First-principles data

[r2SCAN+U] double perovskite CoSr₂TeO₆: volume = 12.6 Å^3/atom
[r2SCAN+rVV10] trigonal thallous triiodide (TlI₃) (P3̄c1): volume = 38.4 Å^3/atom
[r2SCAN] rhombohedral Sn₄IrNi₂ (R3̄m): volume = 19.0 Å^3/atom
[r2SCAN] tetragonal CuRe₈Si₅ (P4/mmm): volume = 13.2 Å^3/atom
[r2SCAN] monoclinic In₅RbSe₈ (C2/m), non-spin-polarized: volume = 28.8 Å^3/atom
[r2SCAN] tetragonal PbYDy₂B (P4/mmm): volume = 25.4 Å^3/atom
[r2SCAN] rhombohedral Zn₉Cu₆Mg₂Ca₂ (R3̄m): volume = 15.4 Å^3/atom
[MS2] KBiTi2O6 (Pma2): volume = 12.4 Å^3/atom